First-principles data

alpha-quartz SiO2 (P3221), interstitial H next to interstitial O, charge 0, spin 1/2, about C1 symmetry, nucleus: O with 1 H at 0.98 Å and 1 Si at 1.95 Å, part of the defect and with the most spin by PBEsol on HSE06 geometries => isotropic hyperfine parameter a for ¹⁷O -26.9 MHz, anisotropic part b of the ¹⁷O hyperfine interaction (A∥ = a_iso + 2b) -104 MHz, oxygen-17 quadrupole coupling constant (QCC) 9.10 MHz, site spin magnetisation (Voronoi-cell integration) 0.600 electrons